DFT-r2SCAN predicts that a (110)-oriented MgAuSb surface [F4̄3m] (13.7 Å thin film) has a density of states within about 0.2 eV of the Fermi energy of 0.159 states/eV per atom. DFT-HSE06 predicts that Nb at the vanadium position (site 1 of 2) in BaV₂O₆ [C222] (1 out of 6) has a cell length a of 8.461 angstrom, a lattice constant b of 12.94 angstrom, a lattice parameter c of 8.001 angstrom, a mean distance between the dopant and its 4 nearest neighbours of 1.849 angstrom and a relative change in mean atomic volume of 1.976 %. In experiments on MnSn2 (I4/mcm), the ordered moment is 2.3 μB (tetragonal, for Mn, neutron diffraction). DFT (LDA) gives MnSn₂ [I4/mcm] a density of states within about 0.4 eV of the Fermi energy of 0.639 states/eV per atom, a spin polarization around the Fermi energy of -25.69 % and a largest local spin magnetic moment μ_spin of 2.094 μ_B. vdW-DF-cx gives a (010)-oriented IrCo₅ surface [Cm] (7.6 Å thin film) a density of states within about 0.2 eV of the Fermi energy of 1.221 states/eV per atom, a spin polarization around the Fermi energy of -41.45 % and a largest local spin magnetic moment μ_spin of 1.912 μ_B. DFT-HSE06 gives UCo3 [R-3m] a density of states within about 0.4 eV of the Fermi energy of 0.724 states/eV per atom. DFT-PBEsol predicts that the (100) surface of Mn3Al2B2 [Cmmm] (4.3 Å film) has a surface energy γ of 3.09 J m⁻². r2SCAN+rVV10 predicts that Sn substituting for Ga in MnCu2Ga [P4/mmm] (1 in 8) has a density of states within about 0.4 eV of the Fermi energy of 0.363 states/eV per atom, a spin polarization around the Fermi energy of -4.20 %, a total spin magnetic moment of the cell of 0.271 μ_B and a largest local spin magnetic moment μ_spin of 3.656 μ_B. DFT-r2SCAN gives a neutral Ge vacancy (next to 5 Ge, 3 Nb and 2 Ta) in TaNbGe4 [C2/m] (48-atom cell) a mean outward relaxation of the nearest neighbours around the defect of 0.006 angstrom and a largest host-atom relaxation distance of 0.123 angstrom. PBEsol+DMFT gives TaNb2O6 [P42/mnm] a largest paramagnetic-state d-shell local moment at long times of 0.217 μ_B, an instantaneous d-shell moment (maximum over sites) of 1.443 μ_B and a quasiparticle mass enhancement of 1.236. HISS predicts that SrMnBi₂ [C2] (remark: doubtful) has a calculated highest occupied to lowest unoccupied eigenvalue gap of 0.166 eV. DFT (LDA) gives Sc₈Te [P6̄2m] (remark: doubtful: it includes the strain energy of another functional's geometry) an enthalpy of formation of -0.26 eV/atom. DFT-PBEsol predicts that a neutral Zn vacancy in BaCaZnTe3 [Cmcm] (36-atom cell, from the pure elements) (remark: doubtful) has a formation enthalpy of 2.17 eV. DFT-r2SCAN gives Cs₂VCl₄Br₂ [I4/mmm] a cell length a of 7.460 angstrom, a lattice parameter c of 10.27 angstrom, a D_calc of 3.595 g cm⁻³, a mean nearest-neighbour (NN) spacing of 2.664 angstrom and a smallest interatomic separation of 2.314 angstrom. r2SCAN+rVV10 predicts that V₂Fe₃Si [P6₃/mmc] has a net magnetization of 0.99 μB/atom. HISS gives a (001)-oriented AgCu surface [P4/nmm] (14.0 Å thin film) a work function Φ of 4.22 eV. PBEsol+D3(BJ) predicts that a (010)-oriented Sr₂AuIn₃ surface [Cm] (4.9 Å thin film) has a density of states within about 0.2 eV of the Fermi energy of 0.801 states/eV per atom.